First-principles data

When the boron–vacancy complex (B_Al–V_N) in wurtzite aluminium nitride (charge +2, spin 1/2, about Cs symmetry, nucleus: Al with 3 N at 1.84 to 1.85 Å, with the most spin, mean of 2 alike) is calculated with DD-PBE0 on HSE06 geometries, the quadrupole coupling eQVzz/h of ²⁷Al is 21.2 MHz and the net spin on the atom (in its Voronoi cell) is 0.253 electrons.
When Ga on Al's site next to N on O's site in alpha-Al2O3 (R-3c) (charge 0, spin 1/2, about C1 symmetry, nucleus: Al with 5 O at 1.86 to 2.00 Å and 1 N at 1.89 Å, 1.89 Å from the atom with the most spin) is calculated with DD-PBE0 on HSE06 geometries, the quadrupole coupling eQVzz/h of ²⁷Al is -6.13 MHz and the net spin on the atom (in its Voronoi cell) is 0.001 electrons.